compound, case, method, remark, result
bilayer of GaSe-type GaInS2 (S-Ga-In-S from the bottom) on GaSe-type GaInS2 (S-In-Ga-S from the bottom) in AbbA CbbC stacking, "sites lettered from the bottom, anions in capitals", LDA, not checked against measurements, energy relative to AbbA BaaB stacking -3.09 meV per unit cell; interlayer spacing between the facing atomic planes 2.865 Å; interlayer shear mode of rigid layers 18.9 cm-1; interlayer breathing mode of rigid layers 26.8 cm-1
a bilayer of GaSe-type Ga2SSe (S-Ga-Ga-Se from the bottom) on GaSe in AbbA CbbC stacking, "sites lettered from the bottom, anions in capitals, strained to a common lattice", optB86b-vdW, not checked against measurements; sensitive to the choice of valence shells, energy relative to AbbA BaaB stacking -3.38 meV per unit cell; interlayer spacing between the facing atomic planes 3.124 Å